Computed values

Formula, Space group, Theory, Result
C₂₀H₁₈Cl₄N₈Pd₂, "P-1, triclinic", r²SCAN+rVV10, shortest C–H distance 1.07 Å; shortest C–N distance 1.33 Å; distance between nearest carbon atoms 1.38 Å; shortest Pd–N distance 2.02 Å; shortest Pd–Cl distance 2.29 Å
Au1 Ge1 La1 Zn2, "I4mm, tetragonal", r²SCAN, "abs. cross section per particle volume (small sphere in water, 400–700 nm) 14 μm²/μm³; abs. cross section per particle volume (small sphere in water, 700–1350 nm) 5.7 μm²/μm³"
Cs2 F1 H1, "R-3m, rhombohedral", HSE06, calculated energy band gap 4.4 eV
Ag2 Ca1 Cl6 Sr1, "R3, rhombohedral", r²SCAN+rVV10, electron effective mass m_n* (density of states) 0.43 mₑ; effective conduction band density of states (300 K) 7e+18 per cm³; ΔE to next CB 2.19 eV; effective mass of holes 1.7 mₑ; hole density-of-states effective mass 8.5 mₑ; effective density of states in the valence band at 300 K 6.2e+20 per cm³
Ga9 Ir2 La3, "Immm, orthorhombic", r²SCAN, reflectivity (450 nm) 53 %; reflectivity (550 nm) 56 %; reflectivity (633 nm) 57 %; reflectivity (650 nm) 58 %
Br1 Ca6 H2 N3, "P-3m1, trigonal", r²SCAN, formation energy relative to the convex hull 6 meV/atom; E_coh per atom 3.91 eV per atom; ρ 2.90 g/cm3
Ga2 Mg1 Pd2 Zr1, "P-3m1, trigonal", r²SCAN, occupation n_4p per Ga atom 2.5; centre of gravity of the occupied Ga 4p states with respect to the Fermi energy -2.86 eV
Ca2 Ga1 Rh1, "P2₁/m, monoclinic", r²SCAN, L* 77; colour parameter a* -3; b* coordinate in CIELAB colour space 0.00; chroma in the CIE L*a*b* colour space 3